{"compound": "orthorhombic Ca2MnGaO5", "space_group": "Pnma, orthorhombic", "method": "r²SCAN+U", "absolute value of eQV_zz/h at the manganese nucleus [MHz]": 11.1, "maximum manganese nuclear quadrupole resonance (NQR) frequency [MHz]": 3.21, "zz component of the Ga electric-field-gradient tensor in its principal axis system [×10²¹ V/m²]": -7.69, "quadrupole asymmetry parameter for gallium": 0.31, "absolute value of eQV_zz/h at the gallium nucleus [MHz]": 31.8, "maximum gallium nuclear quadrupole resonance (NQR) frequency [MHz]": 16.2}
{"compound": "NpVI6", "space_group": "P-31m", "method": "r²SCAN+U+rVV10", "absolute value of eQV_zz/h at the iodine nucleus [MHz]": 386, "maximum iodine nuclear quadrupole resonance (NQR) frequency [MHz]": 111}
{"compound": "tetragonal Ta2NiB2", "space_group": "P4/mbm, tetragonal", "method": "r2SCAN", "absolute value of eQV_zz/h at the nickel nucleus [MHz]": 10.0, "maximum nickel nuclear quadrupole resonance (NQR) frequency [MHz]": 5.01, "zz component of the B electric-field-gradient tensor in its principal axis system [×10²¹ V/m²]": 0.30, "quadrupole asymmetry parameter for boron": 0.84, "absolute value of eQV_zz/h at the boron nucleus [MHz]": 0.295, "maximum boron nuclear quadrupole resonance (NQR) frequency [MHz]": 0.164}
{"compound": "orthorhombic Ba2ScGaSe5", "space_group": "Cmc21, orthorhombic", "method": "r²SCAN+rVV10", "absolute value of eQV_zz/h at the gallium nucleus [MHz]": 18.0, "maximum gallium nuclear quadrupole resonance (NQR) frequency [MHz]": 9.45}
{"compound": "hexagonal LaCuGa", "space_group": "P-6m2, hexagonal", "method": "r2SCAN", "absolute value of eQV_zz/h at the gallium nucleus [MHz]": 41.4, "maximum gallium nuclear quadrupole resonance (NQR) frequency [MHz]": 20.7}
{"compound": "monoclinic Na2Mn(SeO4)2·2H2O", "space_group": "P21/c, monoclinic", "method": "r²SCAN+U", "absolute value of eQV_zz/h at the manganese nucleus [MHz]": 22.2, "maximum manganese nuclear quadrupole resonance (NQR) frequency [MHz]": 6.13, "zz component of the Se electric-field-gradient tensor in its principal axis system [×10²¹ V/m²]": -2.26, "quadrupole asymmetry parameter for selenium": 0.65}
{"compound": "orthorhombic Cu2Mo(NH3)4(CN)8", "space_group": "Fdd2, orthorhombic", "method": "r²SCAN+rVV10", "absolute value of eQV_zz/h at the molybdenum nucleus [MHz]": 5.63, "maximum molybdenum nuclear quadrupole resonance (NQR) frequency [MHz]": 1.58}
{"compound": "monoclinic CaAu11In", "space_group": "C2/m, monoclinic", "method": "r2SCAN", "absolute value of eQV_zz/h at the indium nucleus [MHz]": 178, "maximum indium nuclear quadrupole resonance (NQR) frequency [MHz]": 29.7}
{"compound": "tetragonal La2Pd2Sb", "space_group": "P4/mbm, tetragonal", "method": "r2SCAN", "absolute value of eQV_zz/h at the palladium nucleus [MHz]": 210, "maximum palladium nuclear quadrupole resonance (NQR) frequency [MHz]": 62.4, "zz component of the Sb electric-field-gradient tensor in its principal axis system [×10²¹ V/m²]": -21.7, "quadrupole asymmetry parameter for antimony": 0.00, "absolute value of eQV_zz/h at the antimony nucleus [MHz]": 284, "maximum antimony nuclear quadrupole resonance (NQR) frequency [MHz]": 85.3}
{"compound": "tetragonal MgPd3Ga2", "space_group": "P4/mmm, tetragonal", "method": "r2SCAN", "absolute value of eQV_zz/h at the gallium nucleus [MHz]": 2.61, "maximum gallium nuclear quadrupole resonance (NQR) frequency [MHz]": 1.30}
{"compound": "tetragonal Fe4CoAl", "space_group": "P4/mmm, tetragonal", "method": "r2SCAN", "absolute value of eQV_zz/h at the aluminum nucleus [MHz]": 1.44, "maximum aluminum nuclear quadrupole resonance (NQR) frequency [MHz]": 0.432}
{"compound": "LaRuSi2", "space_group": "P21/m", "method": "r2SCAN", "absolute value of eQV_zz/h at the ruthenium nucleus [MHz]": 39.1, "maximum ruthenium nuclear quadrupole resonance (NQR) frequency [MHz]": 11.3}